First-principles data

At the DFT (LDA) level, a bismuth atom occupying a tin lattice site in Zr5BSn3 (P63/mcm, #193) (1 of 12 replaced) (remark: doubtful: it includes the strain energy of another functional's geometry) shows a substitution energy E_sub of 0.23 eV.
According to r2SCAN+SOC, a scandium atom occupying an yttrium lattice site (next to 2 P, 1 S and 3 Se) in Y8P3Se4S (R-3m, #166) (1 of 16 replaced) has a density of electronic states g(E) within roughly 0.4 eV on either side of the Fermi level of 0.343 states/eV per atom.
At the PET-MAD-S 1.6 (machine-learned potential) level, a neutral Tl-on-K antisite in KTlS (P21/m) (36-atom cell, from the pure elements) shows a defect formation energy of 1.51 eV.
At the rMS-RPBEl level, the (100) facet of Pb2FeTaO6 (I4/m, #87) (d_slab = 8.4 Å) (remark: not the ground state) shows a valence band maximum below the vacuum level of 5.08 eV.
At the SOGGA level, Sb substituting for Si in ZnIn6SiN8 (P-42m) (1 in 4) (remark: doubtful: it includes the strain energy of another functional's geometry) shows a substitution energy E_sub of 3.96 eV.
According to DFT-r2SCAN, a lanthanum atom occupying a uranium lattice site in UCoAs2 (P4/nmm, #129) (1 of 8 replaced) (remark: doubtful) has a density of electronic states g(E) within roughly 0.4 eV on either side of the Fermi level of 0.601 states/eV per atom, a spin polarization around the Fermi energy of -28.70 %, a total spin moment m_s of the cell of 1.502 μB and a maximum atom-resolved spin moment of 2.035 μB.
According to r2SCAN+D3(BJ)-ATM, a rhenium atom occupying a tin lattice site in CaSnO3 (R-3, #148) (1 of 8 replaced) has a total spin moment m_s of the cell of 3 μB and a maximum atom-resolved spin moment of 1.729 μB.
According to HSEsol, an indium atom occupying a silicon lattice site in Mg2SiO4 (P-3m1, #164) (doped with 12.5% indium) (remark: doubtful: the cell isn't fully relaxed) has a calculated largest eigenvalue gap in the neighborhood of the Fermi level of 4.053 eV, a calculated occupied-unoccupied gap of 1.861 eV, a total spin moment m_s of the cell of 1 μB and a maximum atom-resolved spin moment of 0.830 μB. Experimentally, undoped Mg2SiO4 (forsterite, olivine, Pnma) has a band gap of 8.8 eV (approximate).
At the DFT-r2SCAN level, the (10-10) facet of BaAu2Sn (R-3m, #166) (d_slab = 8.2 Å) shows a surface energy of 0.60 J m-2.
According to DFT-r2SCAN, a (101) slab of Ti2WSi2 (~11 Å thick, indexed on the ordered crystal's axes, outermost Ti replaced by Nb) has an electron work function of 3.95 eV.
According to vdW-DF3-opt1, the (10-11) facet of Co2CuSn4 (R-3m, #166) (d_slab = 10.5 Å) has a density of electronic states g(E) within roughly 0.2 eV on either side of the Fermi level of 0.848 states/eV per atom.
According to DFT-HSE06, RbGaBiH (P3m1, #156) has a calculated largest eigenvalue gap in the neighborhood of the Fermi level of 0.287 eV and a calculated occupied-unoccupied gap of 0.287 eV.
According to DFT-PBEsol, a neutral Pd-on-Zn antisite (next to 1 Pd, 9 Zn and 2 Zr) in ZrPdZn11 (P-1) (26-atom cell) has a density of electronic states g(E) within roughly 0.4 eV on either side of the Fermi level of 0.343 states/eV per atom.
At the mBEEF level, CuGa2Te4 (P-42m, #111) shows a calculated band-gap energy of 0.00 eV.
At the DFT-PBEsol level, Ni4Cu5 (I4/mmm) shows a lowest zone-center optical phonon frequency (negative if imaginary) of 164.9 cm^-1.
According to PBEsol+DMFT, Sr2CuF8 (C2/m, #12) has a largest lasting magnetic moment of any d shell in the paramagnetic regime of 0.863 μB and a largest instantaneous d-shell magnetic moment of 1.270 μB.
At the SOGGA level, Zn2MnPN4 (Fmm2, #42) shows a maximum atom-resolved spin moment of 3.490 μB.
According to SCAN+rVV10, BeCu2Br4 (I-42m, #121) has a harmonic average of the effective mass of holes over crystal directions of 1.465 m_e.
According to DFT-r2SCAN, a neutral missing strontium atom in SrCa2Al (P4/mmm, #123) (32 atoms/cell) has a density of electronic states g(E) within roughly 0.4 eV on either side of the Fermi level of 0.903 states/eV per atom.
At the DFT (LDA) level, In4GaAsSb4 (R3m) shows a density of electronic states g(E) within roughly 0.4 eV on either side of the Fermi level of 0.074 states/eV per atom.
At the r2SCAN+D3(BJ)+SOC level, the (100) facet of Ti7Rh (Immm, #71) (d_slab = 7.7 Å) shows an electron work function of 3.45 eV.
According to DFT-r2SCAN, the (001) facet of GaVO4 (C2/m, #12) (d_slab = 12.4 Å) has an electron affinity of 4.84 eV.
At the OFR2 level, ordered W0.25Mo0.75Ru (P-6m2, #187) shows a calculated band-gap energy of 0.00 eV.
At the SevenNet-l3i5 (machine-learned potential) level, the (110) facet of Sc4Ru3Si (P4/mmm, #123) (d_slab = 4.6 Å) shows a surface energy of 1.32 J m-2.
At the DFT-r2SCAN level, a zirconium atom occupying an iridium lattice site in L10 NbIr (1 of 16 replaced) shows a density of electronic states g(E) within roughly 0.4 eV on either side of the Fermi level of 0.694 states/eV per atom.
At the MS-B86bl level, the (11-20) facet of Sr2PtAl (R3m, #160) (d_slab = 4.3 Å) (remark: doubtful: it includes the strain energy of another functional's geometry) shows a surface energy of 0.56 J m-2.
According to DFT-HSE06, TmSeO3Cl (Pnma, #62) has a maximum atom-resolved spin moment of 1.954 μB.
According to DFT (LDA), a copper atom occupying a magnesium lattice site (6-fold site) in majindeite (Mg2Mo3O8) (1 of 4 replaced) (remark: doubtful: it includes the strain energy of another functional's geometry) has a substitution energy E_sub of 4.96 eV.
At the DFT-HSE06 level, a chromium atom occupying a selenium lattice site (site 2 of 2) in beta-SeO2 (1 of 8 replaced) (remark: doubtful: it includes the strain energy of another functional's geometry) shows a substitution energy E_sub of -2.70 eV.
According to PET-MAD-S 1.6 (machine-learned potential), Sr2SnTe3 (C2/c, #15) has a bulk elastic modulus of 34 GPa.
According to r2SCAN+SOC, a neutral missing indium atom (4-fold site) in In2AlN2As (P3m1, #156) (supercell size: 24 atoms, reference: pure elements) (remark: doubtful: it includes the strain energy of another functional's geometry) has a defect formation energy of 5.43 eV.
At the DFT-PBEsol level, the (100) surface of MgAgCu2 (I4/mmm) (9.6 Å film) shows a density of electronic states g(E) within roughly 0.2 eV on either side of the Fermi level of 0.427 states/eV per atom.